Calculated properties

With rev-vdW-DF2, we obtain for an ordered monolayer of the silanetriol C4H12O3Si (O-H* + R-Si(OH)3 → O-Si(OH)2R* + H2O, R = butyl) on Si(111), with one OH on each top Si atom (remark: this kind of calculation missed its lab check; the silanes aren't cross-linked) a coverage Γ with the lowest energy per adsorbed molecule (3.13 or 3.91) of 3.13 molecules/nm². With rev-vdW-DF2, we obtain for an ordered monolayer of the carboxylic acid C8H8O2 (R-COOH → RCOO* + H*, R = benzyl, H* on a surface anion) on pristine Cu2O(111) (remark: this kind of calculation missed its lab check; a non-stoichiometric surface may be more stable; at one density or more, not every molecule is bonded to the surface; at one density or more, protons moved, so the layer isn't quite the equation's product; at one density or more, includes a rearrangement of the surface) a coverage Γ with the lowest energy per adsorbed molecule (3.23 or 4.84) of 3.23 molecules/nm². Calculations on an ordered monolayer of the phosphonic acid C4H11O3P (R-PO(OH)2 → RPO3H* + ½ H2, R = butyl) on bare WC(0001), ending in W with r2SCAN+rVV10 on rev-vdW-DF2 geometries (remark: this kind of calculation missed its lab check) yield a grafting density σ with minimum energy per molecule (σ = 3.42, 3.9 or 4.55) of 4.55 molecules/nm². With BEEF-vdW on rev-vdW-DF2 geometries, we obtain for an ordered monolayer of the carboxylic acid C9H18O2 (R-COOH → RCOO* + ½ H2, R = octyl) on bare Re(0001) surface (remark: this kind of calculation missed its lab check) a grafting density σ with minimum energy per molecule (σ = 3.81, 4.36 or 5.08) of 4.36 molecules/nm². With BEEF-vdW on rev-vdW-DF2 geometries, we obtain for an ordered monolayer of the thiol C12H23F3S (R-SH → RS* + ½ H2, R = 12,12,12-trifluorododecyl) on pristine RuAl(110) (remark: this kind of calculation missed its lab check; r2SCAN+rVV10's magnetism here may be an artefact) a coverage Γ with the lowest energy per adsorbed molecule (3.19 or 3.99) of 3.99 molecules/nm². With rev-vdW-DF2, we obtain for an ordered monolayer of the sulfonic acid C4H10O3S (R-SO3H → RSO3* + H*, R = butyl, H* on a surface anion) on bare α-Al2O3(1-102) slab (remark: this kind of calculation missed its lab check) a coverage Γ with the lowest energy per adsorbed molecule (2.74 or 4.11) of 4.11 molecules/nm². Calculations on an ordered monolayer of the thiol C6H6S (R-SH → RS* + H*, R = phenyl, H* on a surface anion) on pristine AlN(10-10) with optB88-vdW on rev-vdW-DF2 geometries (remark: this kind of calculation missed its lab check) yield a grafting density σ with minimum energy per molecule (σ = 2.59, 3.24 or 4.32) of 2.59 molecules/nm². With r2SCAN+rVV10 on rev-vdW-DF2 geometries, we obtain for an ordered monolayer of the carboxylic acid C12H25NO2 (R-COOH → RCOO* + ½ H2, R = 11-aminoundecyl) on bare Ir(111) (remark: this kind of calculation missed its lab check) a grafting density σ with minimum energy per molecule (σ = 3.93, 4.49 or 5.24) of 4.49 molecules/nm². With BEEF-vdW on rev-vdW-DF2 geometries, we obtain for an ordered monolayer of the thiol C6HF5S (R-SH → RS* + ½ H2, R = pentafluorophenyl) on bare Ru(0001) surface (remark: this kind of calculation missed its lab check; at one density or more, a ring has leant over, and binds through its carbons) a grafting density σ with minimum energy per molecule (σ = 2.65, 3.17 or 3.97) of 3.97 molecules/nm². Calculations on an ordered monolayer of the sulfonic acid C8H18O3S (R-SO3H → RSO3* + H*, R = octyl, H* on a surface anion) on bare (001)-oriented monoclinic ZrO2 surface with rev-vdW-DF2 (remark: this kind of calculation missed its lab check; at one density or more, includes a rearrangement of the surface) yield a coverage Γ with the lowest energy per adsorbed molecule (2.48 or 3.73) of 2.48 molecules/nm². Calculations on an ordered monolayer of the thiol C8H18S (R-SH → RS* + ½ H2, R = octyl) on bare Cu(110) surface with rev-vdW-DF2 (remark: this kind of calculation missed its lab check; without the metal adatoms that real thiolates bind) yield a grafting density σ with minimum energy per molecule (σ = 3.72, 4.46 or 5.58) of 5.58 molecules/nm².